Simulation summary

1. AuBiTe3 (space group No. 36): HSE06 density 7.593 g/cm^3, mean distance to the closest neighbouring atom 2.801 Å, a-axis lattice constant 4.577 Å, b 20.10 Å, lattice parameter c 7.498 Å, mean Au–neighbor distance (4 nearest neighbors) 2.741 Å
2. Zr4Au4AlGa3 (space group No. 215): r²SCAN a-axis lattice constant 6.271 Å, density 9.350 g/cm^3, mean distance to the closest neighbouring atom 2.709 Å, mean Au–neighbor distance (8 nearest neighbors) 2.716 Å
3. Sr2Ag4SnGe3 (space group P-4m2): rev-vdW-DF2 near-Fermi-level density of states (DOS, window half-width ≈ 0.4 eV) 0.415 states/eV per atom
4. SrPtH4 (space group No. 71), V_{Pt}⁰, 36-atom host supercell, chemical potentials taken from the elemental phases: GGA-PBEsol E_f 2.84 eV
5. (100)-oriented Co3Ni8 surface (space group No. 12), 7.5 Å thick: HSE06 net magnetization 1.22 μ_B/atom
6. Y3Cu2Ga7 (space group No. 166), V_{Ga}⁰ (6-fold site), 48-atom host supercell, chemical potentials taken from the elemental phases: r2SCAN+SOC (remark: doubtful: it includes the strain energy of another functional's geometry) E_f 1.41 eV
7. Ta2Nb2W5 (space group No. 71): r²SCAN volume 16.7 Å3/atom
8. CrIn2Se2S2 (space group No. 74): PET-OMat-S (machine-learned potential) polycrystalline shear wave velocity 1.954 km/s, θ_D from the mean sound velocity 225.8 K